Cs3Mn2Cl8 (space group R-3m) | r²SCAN+U+rVV10 | mass per unit volume: 3.16 g/cm^3 | energy relative to competing phases: 87 meV per atom | electronic density of states at the Fermi level N(EF): 0.70 per eV per atom
Sr3Ru2O7 (space group Ccce, orthorhombic) | r2SCAN meta-GGA | elongation of the equilibrium crystal habit: 1.01 | flatness of the Wulff construction: 1.442 | Wulff area fraction of the main facet family: 42 % | mean surface energy of the equilibrium morphology: 0.98 J m⁻² | formation energy at a particle size of 5 nm: -2.123 eV/atom | sphericity of the Wulff shape: 0.88